Simulation summary

compound & symmetry & case & functional & surface energy [J/m²] \\
\hline
NaK₂SbCl₆ & P2₁/c & (011) surface & r2SCAN meta-GGA & 0.22 \\
Al₉ZnFe₅ & I4 & (001) surface & r2SCAN meta-GGA & 1.30 \\
Mg2GeO4 & Fd-3m & (100) surface & r2SCAN meta-GGA & 1.66 \\
Cs₂Te & I4̄2d & (112) surface & r²SCAN+rVV10 & 0.19 \\